Relaxed structures from a DFT study of Si on C's site near the interface of SiO2 on 4H-SiC(1-100)

They can include metastable forms and reference structures, such as a clean host or a free molecule. Learned potentials proposed many of the starting structures, and made any amorphous part.

A periodic cell (C79H4O69Si113, charge +1, net moment 1 μB), relaxed in HSE06:
265
Lattice="12.3112 0 0 0 10.0772 0 -0.1149 0.7693 25.09" pbc="T T T"
Si 7.619 5.171 0.182
Si 4.525 5.283 0.173
C 7.761 7.075 0.198
C 1.49 7.185 0.242
C 4.605 7.195 0.159
H 3.043 10.028 0.18
Si 10.744 5.149 0.344
Si 1.478 5.296 0.312
C 10.738 7.04 0.36
Si 6.09 2.696 1.139
Si 12.282 2.651 1.134
Si 3.023 2.788 1.115
C 9.148 4.543 1.125
C 6.072 4.58 1.057
Si 3.056 7.763 1.129
Si 6.164 7.772 1.052
Si 9.184 2.7 1.217
C 12.294 4.538 1.167
C 3.033 4.68 1.187
Si 9.213 7.759 1.192
Si 12.276 7.762 1.173
C 3.043 9.632 1.204
C 12.229 9.64 1.19
C 6.164 9.657 1.169
C 9.188 9.655 1.183
Si 1.491 0.196 2.03
Si 4.591 0.205 2.025
C 1.512 2.087 1.998
C 4.547 2.104 2.01
Si 7.663 0.19 2.087
Si 10.719 0.187 2.09
C 7.632 2.086 2.063
C 10.738 2.083 2.065
Si 6.109 5.22 2.87
Si 9.182 5.216 2.902
Si 12.274 5.205 2.931
Si 3.039 5.254 2.944
C 3.053 7.141 2.922
C 6.149 7.119 2.857
C 9.209 7.11 2.943
C 12.279 7.104 2.933
Si 1.477 2.707 3.762
Si 4.556 2.714 3.794
Si 7.674 2.712 3.805
Si 10.737 2.708 3.819
C 1.499 4.597 3.829
C 4.584 4.598 3.807
C 7.647 4.595 3.797
C 10.723 4.595 3.81
Si 7.67 7.741 3.799
Si 10.747 7.734 3.828
Si 1.502 7.753 3.808
Si 4.604 7.753 3.782
C 1.49 9.637 3.812
C 4.593 9.647 3.813
C 7.67 9.628 3.847
C 10.732 9.622 3.85
C 2.995 2.078 4.639
Si 3.033 0.172 4.693
Si 6.128 0.17 4.714
Si 9.206 0.181 4.731
Si 12.273 0.185 4.714
C 6.12 2.076 4.685
C 9.201 2.082 4.718
C 12.268 2.083 4.7
Si 4.585 5.23 5.57
Si 10.738 5.232 5.586
Si 1.467 5.257 5.588
Si 7.7 5.259 5.562
C 1.48 7.123 5.585
C 4.602 7.115 5.571
C 7.699 7.12 5.573
C 10.747 7.119 5.604
Si 2.8 2.813 6.343
Si 6.381 2.829 6.378
Si 9.254 2.709 6.49
Si 12.233 2.708 6.473
C 9.213 4.597 6.482
C 12.259 4.597 6.493
C 3.01 4.664 6.473
C 6.158 4.66 6.457
Si 3.031 7.69 6.464
Si 6.163 7.695 6.461
Si 9.22 7.748 6.487
Si 12.272 7.748 6.496
C 3.008 9.555 6.458
C 6.173 9.56 6.467
C 9.221 9.633 6.504
C 12.274 9.632 6.493
Si 4.559 2.045 7.309
C 1.421 2.075 7.354
C 7.737 2.075 7.372
C 10.749 2.086 7.406
Si 4.588 9.956 7.363
Si 7.683 10.249 7.373
Si 1.499 10.25 7.367
Si 10.754 10.266 7.399
Si 3.044 5.227 8.287
Si 6.152 5.238 8.25
Si 9.222 5.233 8.265
Si 12.264 5.229 8.278
C -0.031 7.122 8.284
C 3.067 7.11 8.274
C 6.159 7.113 8.253
C 9.219 7.125 8.267
Si 1.484 2.702 9.122
Si 7.7 2.711 9.145
C 7.672 4.593 9.109
Si 10.766 2.716 9.194
C 1.494 4.586 9.152
C 10.737 4.607 9.213
C 4.624 4.668 9.217
Si 1.519 7.743 9.155
Si 4.632 7.679 9.183
Si 7.688 7.751 9.159
Si 10.739 7.75 9.186
C 4.609 9.541 9.175
C 1.511 9.635 9.154
C 7.691 9.641 9.151
C 10.766 9.64 9.178
Si 4.651 2.839 9.357
C 3.059 2.042 9.922
C 6.166 2.065 10.026
C 9.219 2.082 10.039
Si 3.072 10.207 10.017
Si 6.141 10.249 10.013
C 0 2.098 10.114
Si -0.014 10.271 10.091
Si 9.231 10.276 10.057
Si 1.487 5.238 10.924
Si 7.663 5.237 10.861
C 1.528 7.128 10.932
C 7.691 7.137 10.942
Si 4.665 5.25 11.048
Si 10.727 5.26 11.022
C 4.679 7.115 10.975
C 10.719 7.152 10.992
Si 3.037 2.704 11.643
Si 6.106 2.675 11.784
Si 9.232 2.688 11.813
C 3.039 4.588 11.754
C 9.134 4.566 11.794
Si 3.111 7.7 11.792
Si -0.023 7.761 11.811
C 3.082 9.572 11.802
C 6.154 9.683 11.779
C 9.234 9.699 11.843
Si -0.005 2.755 11.93
C 6.228 4.549 11.882
C -0.038 4.65 11.929
Si 6.194 7.811 11.854
Si 9.186 7.822 11.881
C -0.008 9.626 11.885
C 4.524 2.092 12.604
C 1.615 2.047 12.668
C 7.639 2.123 12.68
C 10.754 2.086 12.724
Si 1.575 10.218 12.701
Si 4.601 10.276 12.664
Si 7.67 10.332 12.692
Si 10.776 10.291 12.802
O 8.72 4.949 13.147
O 3.267 6.923 13.239
O 12.242 7.099 13.307
Si 2.978 5.336 13.467
O 6.404 7.502 13.473
O 8.984 7.567 13.507
Si 7.187 4.456 13.55
Si 0.075 5.506 13.624
H 10.693 2.474 13.751
O 2.128 2.531 13.937
O 7.351 2.844 13.91
Si 3.767 2.781 14.144
H 4.637 9.823 14.067
O 1.554 5.239 14.198
O 1.741 9.715 14.226
O 7.627 9.721 14.199
O 4 4.405 14.325
Si 7.676 8.095 14.351
O 10.833 9.827 14.367
O 11.379 5.089 14.807
O 6.647 5.127 14.873
O 4.204 2.086 15.501
Si 1.772 9.005 15.679
O 2.802 7.748 15.751
O 7.67 7.817 15.937
Si 11.195 9.417 15.902
O 0.246 8.532 15.962
Si 11.337 4.683 16.377
Si 6.112 5.171 16.4
O 11.022 3.098 16.455
O 5.08 6.417 16.465
O 9.963 8.682 16.607
O 11.52 0.626 16.797
Si 3.993 7.534 16.845
O 2.296 10.106 16.754
Si 4.205 2.843 16.938
O 5.49 3.792 16.965
O 2.959 3.854 17.104
O 0.455 4.929 17.131
O 10.129 5.449 17.1
O 4.631 9.031 17.102
O 7.428 5.278 17.273
Si 8.518 8.355 17.252
Si 11.698 2.04 17.476
O 0.935 2.429 17.712
Si 3.598 10.153 17.731
Si 1.533 3.928 17.841
O 4.189 1.572 17.942
Si 8.804 5.536 18.024
O 7.78 9.638 17.966
O 3.257 7.112 18.226
O 8.688 7.144 18.348
O 11.036 2.147 18.934
O 8.883 4.369 19.16
O 3.19 9.602 19.197
O 1.802 4.337 19.375
Si 8.009 10.21 19.502
Si 3.329 8.024 19.565
O 9.58 9.798 19.631
O 7.879 1.791 19.784
O 4.804 7.779 20.162
Si 8.548 3.252 20.319
O 11.689 8.172 20.36
Si 11.273 2.171 20.535
O 2.074 7.625 20.469
O 7.001 9.321 20.468
Si 10.664 9.385 20.75
Si 1.198 4.346 20.872
O 0.189 3.095 21.019
O 11.523 0.654 21.053
O 9.895 2.797 21.098
O 0.391 5.747 21.058
Si 0.606 7.353 21.07
Si 6.101 8.077 21.069
O 6.922 6.686 21.249
O 7.771 4.185 21.436
O 2.43 4.152 21.944
O 9.669 8.977 21.949
Si 7.785 5.649 22.161
O 9.223 6.427 22.361
O 5.489 8.361 22.534
O 0.622 7.895 22.581
Si 9.364 7.892 23.068
O 2.932 8.976 23.128
Si 2.741 4.512 23.487
Si 1.402 8.795 23.645
Si 4.469 8.937 23.615
O 7.299 5.471 23.715
O 0.758 10.303 23.692
O 4.088 5.424 23.759
O 4.954 10.501 23.756
O 7.634 0.901 23.872
O 10.479 0.863 23.899
O 1.457 5.42 23.912
O 7.997 8.245 23.92
H 10.679 5.497 24.026
O 10.639 8.117 24.049
Si 11.969 1.036 24.559
Si 6.162 1.121 24.562
Si 9.059 1.206 24.603
O 2.862 3.268 24.565
O 5.951 2.728 24.758
O 12.194 2.655 24.752
O 9.072 2.827 24.814

A periodic cell (C79H4O69Si113), relaxed in HSE06:
265
Lattice="12.3112 0 0 0 10.0772 0 -0.1149 0.7693 25.09" pbc="T T T"
Si 7.629 5.171 0.184
Si 4.534 5.282 0.175
C 7.77 7.075 0.197
C 1.5 7.186 0.242
C 4.614 7.195 0.158
H 3.049 10.027 0.178
Si 10.756 5.151 0.342
Si 1.487 5.297 0.315
C 10.749 7.041 0.357
Si 6.104 2.693 1.13
Si 12.294 2.65 1.134
Si 3.033 2.786 1.113
C 9.162 4.544 1.116
C 6.08 4.579 1.051
Si 3.065 7.763 1.134
Si 6.173 7.773 1.056
Si 9.201 2.698 1.2
C 12.304 4.538 1.165
C 3.041 4.68 1.183
Si 9.223 7.76 1.192
Si 12.285 7.763 1.176
C 3.052 9.631 1.202
C 12.239 9.64 1.189
C 6.174 9.657 1.164
C 9.201 9.654 1.176
Si 1.502 0.196 2.033
Si 4.6 0.206 2.026
C 1.521 2.088 1.994
C 4.558 2.103 1.997
C 7.657 2.087 2.029
Si 7.677 0.192 2.082
Si 10.73 0.188 2.091
C 10.75 2.083 2.059
Si 6.118 5.218 2.871
Si 9.191 5.215 2.9
Si 12.283 5.204 2.934
Si 3.049 5.251 2.946
C 3.059 7.14 2.921
C 6.156 7.119 2.854
C 9.218 7.109 2.938
C 12.287 7.103 2.931
Si 1.491 2.705 3.764
Si 4.576 2.707 3.79
Si 7.685 2.705 3.777
Si 10.746 2.706 3.82
C 1.507 4.597 3.827
C 4.591 4.596 3.802
C 7.659 4.595 3.785
C 10.732 4.594 3.807
Si 7.678 7.741 3.8
Si 10.753 7.734 3.829
Si 1.509 7.752 3.812
Si 4.61 7.754 3.785
C 1.498 9.637 3.812
C 4.601 9.647 3.809
C 7.68 9.626 3.837
C 10.741 9.622 3.847
C 3.004 2.078 4.631
C 6.161 2.078 4.62
Si 3.043 0.177 4.697
Si 6.139 0.18 4.707
Si 9.212 0.182 4.729
Si 12.282 0.185 4.717
C 9.212 2.081 4.706
C 12.279 2.084 4.699
Si 4.592 5.225 5.574
Si 10.739 5.23 5.588
Si 1.475 5.253 5.593
Si 7.695 5.253 5.561
C 1.484 7.122 5.585
C 4.602 7.114 5.568
C 7.701 7.119 5.568
C 10.749 7.117 5.602
Si 2.828 2.797 6.349
Si 6.342 2.796 6.335
C 6.164 4.656 6.442
Si 9.245 2.704 6.488
Si 12.242 2.706 6.479
C 9.215 4.595 6.477
C 12.262 4.596 6.492
C 3.014 4.66 6.473
Si 3.035 7.695 6.467
Si 6.162 7.698 6.459
Si 9.218 7.748 6.484
Si 12.274 7.747 6.496
C 3.012 9.559 6.459
C 6.171 9.56 6.461
C 9.221 9.632 6.5
C 12.277 9.631 6.494
Si 4.59 2.074 7.322
C 1.428 2.076 7.359
C 7.734 2.076 7.354
C 10.751 2.086 7.401
Si 4.592 9.987 7.367
Si 1.504 10.254 7.37
Si 7.678 10.255 7.367
Si 10.753 10.268 7.396
Si 6.132 5.221 8.244
C 6.149 7.107 8.25
Si 3.047 5.22 8.293
Si 9.21 5.227 8.261
Si 12.262 5.225 8.28
C -0.036 7.12 8.284
C 3.06 7.107 8.275
C 9.211 7.123 8.264
Si 1.484 2.693 9.136
Si 7.667 2.702 9.132
C 7.66 4.588 9.104
C 7.679 9.639 9.148
Si 10.753 2.713 9.192
C 1.488 4.583 9.156
C 10.728 4.606 9.21
C 4.611 4.662 9.234
Si 1.515 7.743 9.155
Si 4.624 7.682 9.184
Si 7.675 7.748 9.154
Si 10.731 7.749 9.182
C 4.598 9.542 9.178
C 1.504 9.633 9.158
C 10.758 9.639 9.177
Si 4.597 2.799 9.33
C 3.019 2.041 9.987
C 6.145 2.066 10.044
C 9.2 2.081 10.031
Si 3.062 10.217 10.028
Si 6.128 10.256 10.014
C -0.016 2.098 10.12
Si -0.022 10.272 10.09
Si 9.218 10.276 10.051
Si 1.481 5.234 10.926
Si 7.647 5.231 10.855
C 1.52 7.126 10.935
C 7.679 7.134 10.941
Si 4.651 5.243 11.041
Si 10.716 5.257 11.017
C 4.668 7.114 10.981
C 10.71 7.151 10.99
Si 3.007 2.695 11.67
Si 6.09 2.67 11.781
Si 9.211 2.685 11.804
C 3.025 4.586 11.769
C 9.122 4.565 11.789
Si 3.104 7.7 11.797
Si -0.032 7.762 11.808
C 3.07 9.57 11.813
C 6.144 9.682 11.784
C 9.222 9.697 11.841
Si -0.016 2.751 11.941
C 6.216 4.547 11.888
C -0.05 4.649 11.931
Si 6.182 7.811 11.852
Si 9.175 7.821 11.874
C -0.017 9.626 11.888
C 4.509 2.093 12.626
C 1.598 2.051 12.706
C 7.624 2.125 12.685
C 10.734 2.086 12.723
Si 1.565 10.223 12.708
Si 4.59 10.277 12.67
Si 7.657 10.335 12.69
Si 10.764 10.291 12.795
O 8.711 4.951 13.144
O 3.255 6.925 13.25
O 12.229 7.102 13.308
Si 7.178 4.452 13.544
Si 2.967 5.335 13.471
O 6.398 7.5 13.476
O 8.98 7.568 13.505
Si 0.066 5.508 13.618
H 10.664 2.471 13.749
O 7.359 2.847 13.923
O 2.109 2.521 13.988
H 4.63 9.816 14.072
Si 3.751 2.78 14.159
O 1.541 5.243 14.205
O 1.727 9.71 14.234
O 7.624 9.721 14.201
O 3.982 4.407 14.346
Si 7.671 8.096 14.342
O 10.828 9.828 14.368
O 11.371 5.096 14.81
O 6.641 5.125 14.874
O 4.205 2.09 15.517
Si 1.766 9.005 15.682
O 2.798 7.749 15.762
O 7.67 7.818 15.934
Si 11.191 9.421 15.898
O 0.241 8.533 15.978
Si 11.336 4.689 16.374
Si 6.112 5.17 16.396
O 11.019 3.106 16.461
O 5.083 6.421 16.474
O 9.963 8.687 16.614
O 11.515 0.631 16.797
Si 3.994 7.536 16.847
O 2.292 10.105 16.762
Si 4.206 2.847 16.947
O 5.489 3.799 16.983
O 2.961 3.861 17.12
O 0.454 4.934 17.134
O 10.134 5.457 17.108
O 4.63 9.033 17.109
Si 8.515 8.357 17.246
O 7.43 5.277 17.27
Si 11.697 2.044 17.474
O 0.934 2.432 17.714
Si 3.595 10.156 17.734
Si 1.53 3.933 17.843
O 4.186 1.575 17.954
Si 8.803 5.539 18.022
O 7.779 9.64 17.967
O 3.26 7.112 18.231
O 8.682 7.148 18.347
O 11.038 2.15 18.935
O 8.883 4.371 19.159
O 3.189 9.603 19.202
O 1.794 4.341 19.379
Si 8.012 10.21 19.502
Si 3.333 8.025 19.567
O 9.583 9.802 19.631
O 7.881 1.792 19.783
O 4.81 7.782 20.161
Si 8.549 3.254 20.318
O 11.694 8.176 20.359
Si 11.274 2.173 20.536
O 2.079 7.622 20.471
O 7.005 9.322 20.469
Si 10.667 9.387 20.751
Si 1.198 4.351 20.878
O 0.188 3.098 21.024
O 11.526 0.656 21.051
O 9.895 2.798 21.097
O 0.389 5.751 21.063
Si 0.61 7.357 21.075
Si 6.106 8.076 21.071
O 6.927 6.684 21.243
O 7.772 4.187 21.434
O 2.433 4.157 21.943
O 9.671 8.976 21.945
Si 7.79 5.652 22.161
O 9.229 6.429 22.351
O 5.493 8.354 22.534
O 0.629 7.904 22.581
Si 9.37 7.892 23.068
O 2.942 8.975 23.125
Si 2.747 4.518 23.489
Si 4.478 8.935 23.621
O 7.307 5.475 23.712
Si 1.414 8.797 23.651
O 0.772 10.306 23.689
O 4.97 10.498 23.747
O 4.095 5.428 23.755
O 7.649 0.904 23.869
O 10.495 0.854 23.891
O 1.464 5.428 23.908
O 8.002 8.241 23.914
H 10.696 5.504 24.022
O 10.646 8.116 24.044
Si 11.981 1.036 24.561
Si 6.175 1.121 24.56
Si 9.077 1.206 24.599
O 2.866 3.271 24.558
O -0.106 2.655 24.747
O 5.958 2.728 24.743
O 9.107 2.828 24.791

A periodic cell (C79H4O69Si113, charge +3, net moment 1 μB), relaxed in HSE06:
265
Lattice="12.3112 0 0 0 10.0772 0 -0.1149 0.7693 25.09" pbc="T T T"
C 7.824 7.046 0.134
Si 7.631 5.133 0.153
Si 4.536 5.279 0.161
C 1.495 7.187 0.237
C 4.638 7.193 0.152
H 3.054 10.032 0.174
Si 10.75 5.11 0.321
Si 1.493 5.297 0.303
C 10.732 7.009 0.314
C 6.087 4.583 1.049
Si 6.105 2.695 1.13
Si 12.3 2.654 1.139
Si 3.038 2.794 1.104
C 9.16 4.538 1.12
Si 3.07 7.769 1.128
Si 6.165 7.791 1.082
Si 9.2 2.693 1.215
C -0.006 4.544 1.164
C 3.046 4.686 1.185
Si 9.225 7.807 1.231
Si 12.298 7.785 1.184
C 3.057 9.635 1.199
C 12.24 9.649 1.189
C 6.186 9.661 1.164
C 9.207 9.668 1.18
Si 1.51 0.2 2.033
Si 4.602 0.21 2.022
C 1.535 2.092 2.01
C 4.561 2.107 2.002
Si 7.675 0.2 2.092
Si 10.74 0.2 2.098
C 7.647 2.089 2.055
C 10.754 2.089 2.069
Si 6.122 5.223 2.863
Si 9.194 5.217 2.897
Si 12.282 5.21 2.929
Si 3.052 5.26 2.938
C 3.062 7.147 2.919
C 6.164 7.124 2.86
C 9.217 7.116 2.938
C 12.282 7.109 2.928
Si 1.489 2.717 3.771
Si 4.578 2.724 3.778
Si 7.692 2.718 3.793
Si 10.75 2.715 3.823
C 1.512 4.603 3.83
C 4.595 4.605 3.8
C 7.659 4.603 3.792
C 10.733 4.602 3.81
Si 10.759 7.745 3.84
Si 1.514 7.758 3.81
Si 4.608 7.76 3.785
Si 7.676 7.752 3.812
C 1.503 9.644 3.815
C 7.682 9.634 3.847
C 4.605 9.653 3.81
C 10.744 9.63 3.853
Si 3.047 0.169 4.7
Si 6.137 0.175 4.714
Si 9.216 0.187 4.739
Si 12.285 0.188 4.723
C 3.034 2.08 4.667
C 6.136 2.082 4.663
C 9.212 2.087 4.716
C 12.286 2.089 4.707
Si 4.596 5.243 5.562
Si 10.741 5.238 5.591
Si 1.466 5.265 5.588
Si 7.709 5.267 5.561
C 1.486 7.127 5.586
C 4.604 7.122 5.569
C 7.704 7.127 5.575
C 10.751 7.124 5.606
Si 2.788 2.848 6.331
Si 6.382 2.851 6.327
Si 9.253 2.718 6.486
Si 12.24 2.72 6.475
C 9.216 4.601 6.483
C 12.267 4.602 6.498
C 3.029 4.666 6.48
C 6.158 4.667 6.451
Si 3.035 7.692 6.472
Si 6.164 7.698 6.467
Si 9.223 7.754 6.498
Si 12.275 7.752 6.508
C -0.031 9.638 6.498
C 3.012 9.561 6.461
C 6.173 9.567 6.466
C 9.224 9.64 6.507
Si 4.592 2.033 7.356
C 1.463 2.077 7.369
C 7.707 2.078 7.366
C 10.755 2.088 7.411
Si 4.589 9.941 7.379
Si 1.505 10.244 7.382
Si 7.682 10.247 7.38
Si 10.756 10.266 7.411
Si 3.036 5.239 8.305
Si 6.148 5.242 8.256
Si 9.219 5.238 8.273
Si 12.259 5.236 8.292
C -0.034 7.126 8.288
C 3.061 7.115 8.276
C 6.153 7.115 8.253
C 9.215 7.129 8.269
Si 7.689 2.721 9.146
C 7.665 4.597 9.108
Si 1.472 2.712 9.151
Si 10.758 2.722 9.206
C 1.488 4.591 9.159
C 10.731 4.611 9.216
C 4.612 4.677 9.219
Si 1.513 7.746 9.167
Si 4.626 7.675 9.194
Si 7.684 7.752 9.166
Si 10.735 7.753 9.197
C 4.6 9.538 9.185
C 1.507 9.639 9.162
C 7.684 9.643 9.152
C 10.762 9.643 9.183
Si 4.602 2.862 9.411
C 3.036 2.041 9.948
C 6.142 2.062 10.002
C 9.205 2.083 10.034
Si 3.064 10.203 10.038
Si 6.134 10.241 10.021
C -0.012 2.101 10.122
Si -0.021 10.272 10.106
Si 9.225 10.276 10.065
Si 1.477 5.243 10.941
Si 7.654 5.241 10.866
C 1.521 7.131 10.938
C 7.683 7.139 10.941
Si 10.72 5.264 11.034
C 4.67 7.118 10.98
C 10.713 7.155 10.995
Si 4.654 5.258 11.068
Si 3.019 2.709 11.677
Si 6.08 2.681 11.793
Si 9.223 2.69 11.812
C 3.03 4.591 11.764
C 9.124 4.567 11.796
Si 3.103 7.702 11.806
Si -0.032 7.765 11.822
C 3.074 9.574 11.813
C 6.145 9.684 11.782
C 9.227 9.7 11.845
Si -0.018 2.76 11.948
C 6.217 4.55 11.879
C -0.046 4.653 11.935
Si 6.188 7.811 11.861
Si 9.179 7.824 11.887
C -0.015 9.629 11.892
C 4.512 2.092 12.616
C 1.597 2.045 12.69
C 7.631 2.116 12.668
C 10.739 2.087 12.729
Si 1.566 10.214 12.723
Si 4.594 10.274 12.679
Si 7.663 10.324 12.697
Si 10.767 10.291 12.815
O 8.706 4.942 13.148
O 3.266 6.925 13.247
O 12.233 7.102 13.312
Si 2.971 5.34 13.487
O 6.397 7.496 13.472
O 8.975 7.562 13.505
Si 7.173 4.459 13.556
Si 0.063 5.51 13.638
H 10.672 2.477 13.754
O 2.119 2.537 13.948
O 7.319 2.835 13.886
H 4.637 9.819 14.081
Si 3.76 2.781 14.168
O 1.544 5.241 14.205
O 1.744 9.702 14.237
O 7.619 9.714 14.2
O 3.994 4.404 14.333
Si 7.669 8.087 14.357
O 10.828 9.824 14.372
O 11.362 5.084 14.805
O 6.625 5.116 14.875
O 4.204 2.077 15.513
Si 1.767 8.992 15.696
O 2.796 7.733 15.765
O 7.66 7.801 15.936
Si 11.188 9.407 15.911
O 0.238 8.523 15.964
O 11.019 3.09 16.448
Si 11.334 4.675 16.378
Si 6.105 5.159 16.413
O 5.073 6.404 16.481
O 9.954 8.665 16.602
O 11.508 0.615 16.808
O 2.29 10.095 16.766
Si 3.986 7.52 16.863
Si 4.206 2.831 16.957
O 5.492 3.777 16.977
O 2.961 3.846 17.11
O 0.458 4.923 17.117
O 10.133 5.446 17.107
O 4.623 9.016 17.122
Si 8.512 8.339 17.25
O 7.436 5.264 17.262
Si 11.695 2.035 17.472
O 0.932 2.422 17.71
Si 3.592 10.142 17.745
Si 1.529 3.921 17.834
O 4.187 1.559 17.956
Si 8.805 5.527 18.021
O 7.772 9.625 17.955
O 3.249 7.099 18.247
O 8.679 7.134 18.352
O 11.032 2.153 18.933
O 8.882 4.363 19.163
O 3.179 9.593 19.212
O 1.784 4.338 19.372
Si 8.009 10.202 19.481
Si 3.323 8.018 19.577
O 9.582 9.791 19.615
O 7.877 1.776 19.767
O 4.796 7.775 20.187
Si 8.549 3.229 20.298
O 11.697 8.164 20.35
Si 11.272 2.172 20.53
O 2.083 7.621 20.509
O 7.016 9.309 20.466
Si 10.681 9.387 20.713
Si 1.191 4.341 20.866
O 11.529 0.651 21.045
O 0.18 3.094 21.035
O 9.886 2.779 21.099
O 0.388 5.744 21.081
Si 0.606 7.347 21.073
Si 6.11 8.073 21.055
O 6.934 6.68 21.244
O 7.756 4.152 21.425
O 2.431 4.146 21.936
O 9.693 8.969 21.933
Si 7.774 5.612 22.127
O 9.224 6.39 22.35
O 5.54 8.359 22.547
O 0.588 7.905 22.594
Si 9.366 7.861 22.995
O 2.951 8.949 23.126
Si 2.748 4.51 23.468
Si 1.416 8.796 23.627
Si 4.493 8.935 23.597
O 7.304 5.45 23.694
O 0.787 10.309 23.698
O 4.096 5.423 23.755
O 4.962 10.501 23.757
O 7.653 0.891 23.871
O 10.503 0.862 23.897
O 1.469 5.423 23.909
O 8.034 8.248 23.931
H 10.693 5.474 23.999
O 10.575 8.14 24.075
Si 11.994 1.047 24.549
Si 6.176 1.124 24.546
Si 9.08 1.214 24.584
O 2.869 3.272 24.562
O -0.094 2.662 24.761
O 5.971 2.728 24.752
O 9.093 2.83 24.809
